SnTe₂ [#11] by r²SCAN+rVV10 -> unscreened Drude plasma energy 2.17 eV, minimum unscreened plasma energy over polarizations 0.81 eV, energy of the lowest plasmon mode 15.63 eV, −ε1/ε2 at 633 nm 0.25, absorptance averaged over the solar spectrum in the opaque limit 43 %, light transmittance τv of a 10 nm layer 29 %
YZrFe₄ [#216] by r²SCAN -> unscreened Drude plasma energy 2.91 eV, energy of the lowest plasmon mode 8.60 eV, −ε1/ε2 at 633 nm 0.18, absorptance averaged over the solar spectrum in the opaque limit 41 %, light transmittance τv of a 10 nm layer 21 %, absorptive part ε2 of the interband dielectric function averaged from 800 to 2500 nm 40
CaLa₂Cu₂ [#127] by r²SCAN -> unscreened Drude plasma energy 2.94 eV, minimum unscreened plasma energy over polarizations 2.83 eV, energy of the lowest plasmon mode 10.78 eV, −ε1/ε2 at 633 nm 0.72, absorptance averaged over the solar spectrum in the opaque limit 38 %, light transmittance τv of a 10 nm layer 40 %
Y₄Ni₃Pd [#25] by r²SCAN -> unscreened Drude plasma energy 4.14 eV, minimum unscreened plasma energy over polarizations 2.89 eV, energy of the lowest plasmon mode 12.10 eV, −ε1/ε2 at 633 nm 0.15, absorptance averaged over the solar spectrum in the opaque limit 41 %, light transmittance τv of a 10 nm layer 26 %